r2SCAN meta-GGA predicts that Ga5AlSb5As in P3m1, No. 156 has an enthalpy of formation of -0.26 eV atom⁻¹. DFT (PBEsol) gives GeSi5 in Imm2, No. 44 a bulk elastic modulus of 90 GPa.